{"formula": "Ga7AlAs8", "sg": "F-43m", "case": "Sb on Ga's site, an ordered alloy, on the 4a site with 4 As neighbours at a mean 2.46 Å", "xc": "DFT-HSE06", "d_NN(Sb–As) at q = +2 [Å]": 2.59, "Sb displacement from the ideal lattice site, charge state +2 [Å]": 0.02, "d_NN(Sb–As) at q = 0 [Å]": 2.67, "Sb displacement from the ideal lattice site, charge state 0 [Å]": 0.47}